Computed values

## Gd2MgZrO6 [P21/c]
HSE06, on the structure from r2SCAN, of the electrons alone, at long wavelengths results
refractive index: 2.010
birefringence: 0.054

## Pd₃RuMo₄ [P4mm, tetragonal]
GGA-PBEsol results
net moment: 0.0 μB per atom